Compound, Symmetry, Functional, Remark, Result
Ag9AuBi2, Cmmm, GGA-PBE, doubtful: it includes the strain energy of another functional's geometry, formation energy 0.0 eV per atom
Co3Mn3O5S, P31m, GGA-PBEsol, not the ground state, volume 10 Å³ per atom